Formula, Symmetry, Theory, Remark, Magnetic moment [μB per atom]
ordered Cs₀.₅Na₁.₅O, R3̄m, rev-vdW-DF2, -, 0.0
KTaO₂(TeO₃), P2₁/m, r²SCAN, -, 0.0
RbAgSe₂, P4/mbm, HSEsol, -, 0.0
LuFe₂HfO₆, P1, r2SCAN+U, -, 0.0
GdRhSnH₂, P6₃/mmc, r²SCAN, -, 1.5
Li₂PdGe, F4̄3m, r²SCAN, -, 0.0
K₂CoPdF₆, P1̄, r2SCAN+U, the magnetic order is undecided, 0.0
cubic potassium tantalate, -, r2SCAN+rVV10, -, 0.0
K₂RuSbO₆, R3̄, r²SCAN, -, 0.3
Tl₂Cr₉MoS₁₆, P1̄, r²SCAN, -, 0.0
LaEuO₂Se, Cmcm, GGA-PBE, -, 1.2
CaY₂ThO₆, P3̄m1, HSE06, -, 0.0
Na₂ReO₄F, P4₂22, GGA-PBE, -, 0.0
GdIn₃, Pm3̄m, r²SCAN, -, 0.0
CaEu(CO₃)₂, Pmn2₁, r²SCAN, the magnetic order is undecided, 0.7
LuYAu₂Si₂, P6̄m2, r²SCAN, -, 0.0
(NO₂)CoNF₄, P2/m, r2SCAN+U+rVV10, -, 0.0
TlTmTe₂, R3̄m, r2SCAN+rVV10, 4f moments left out, 0.0
SrReO2F2, Pc, r²SCAN, -, 0.0
CrVI₆, Fdd2, r2SCAN+rVV10, -, 0.6
RuOs₉, R3m, r²SCAN, -, 0.0
Rb₄RuH₆, Im3̄m, r2SCAN+rVV10, -, 0.0
Pb2AlSbO6, R3, r2SCAN+rVV10, -, 0.0
Ti₃Fe₃SiAs₂, P6̄2m, GGA-PBE, -, 0.0